{"formula": "In3Rh4Y2", "sg": "Cmce, #64", "xc": "r²SCAN", "volume-normalised absorption cross-section of a small spherical particle in water over 400–700 nm [μm²/μm³]": 18, "volume-normalised absorption cross-section of a small spherical particle in water over 700–1350 nm [μm²/μm³]": 5.0}
{"formula": "BaZrAs2O8", "sg": "P-3, #147", "xc": "r²SCAN", "occupation n_4p per As atom": 1.2, "arsenic 4p band centre (filled states only, valence band top at zero) [eV]": -4.47, "occupation n_2p per O atom": 5.0, "oxygen 2p band centre (filled states only, valence band top at zero) [eV]": -2.13}